Compound, Space group, expt., Theory, Remark, Formation energy per atom [eV/atom]
NbIr, P21/m, -, optPBE-vdW, doubtful: it includes the strain energy of another functional's geometry, -0.54
orthorhombic CoNiB, "Fdd2, #43", -, DFT-LDA, doubtful: it includes the strain energy of another functional's geometry, -0.27
monoclinic Nb2TeSe5, "Pm, #6", -, TM, doubtful: it includes the strain energy of another functional's geometry, -0.65
trigonal Cs2TaCl6, "P-3m1, #164", "Cs2TaCl6 (Fm-3m): formation enthalpy = -1711 kJ/mol (single crystal, 298 K)", PET-OMat-S (machine-learned potential), -, -1.85
hexagonal Zr6ZnSb2, "P-62m, #189", -, PET-OMAD-S (machine-learned potential), -, -0.56
hexagonal UAuSn, "P63/mmc, #194", -, DFT-LDA, doubtful: it includes the strain energy of another functional's geometry, -0.15
monoclinic Zr5Ru, "C2/m, #12", -, GGA-PBEsol, -, -0.19
tetragonal Y3PdAg2, "P4/mmm, #123", -, vdW-DF3-opt2, doubtful: it includes the strain energy of another functional's geometry, -0.55
monoclinic NbWS2Te2, "Cm, #8", -, TM, doubtful: it includes the strain energy of another functional's geometry, -0.68
tetragonal Cs3TaO4, "I-42m, #121", -, MACE-MPA-0 (machine-learned potential), -, -2.34
monoclinic Ca2AlGeAs, "P21/m, #11", -, GGA-PBEsol, -, -0.77
CsRb2K2LiBi2, R-3m, -, TPSS, -, -0.41
monoclinic Na2TlAs, "P21/m, #11", -, DFT-LDA, doubtful: it includes the strain energy of another functional's geometry, -0.32
tetragonal Cs2KInBr4, "I4/mmm, #139", -, PET-OMAD-S (machine-learned potential), -, -1.54
tetragonal Ag5F4Br, "I4/m, #87", -, GGA-PBEsol, -, -0.77
orthorhombic Ta3Ir5, "Pbam, #55", -, BEEF-vdW, doubtful: it includes the strain energy of another functional's geometry, -0.59